First-principles data

DFT (PBEsol) predicts that a sheet of MnFeTe2 (-2% uniaxial strain in its plane, at right angles to a shortest lattice vector) has a work function of 4.41 eV. DFT (PBE) predicts that a two-dimensional structure of Se4SnZr has a work function of 5.88 eV.